Calculated properties

single O-for-Ti substitution in the uppermost atomic plane of Ti(0001), off-site relaxation of O by rev-vdW-DF2 (remark: magnetic, but relaxed without spin; metastable, as the impurity lies lower away from the site) -> vertical position of O above the clean surface's outermost atoms -0.95 angstrom, off-centre displacement of the oxygen atom 1.91 angstrom, nearest-neighbor O–Ti distance 2.02 angstrom, O Bader charge -1.37 e, largest host-lattice atomic displacement u_max 0.19 angstrom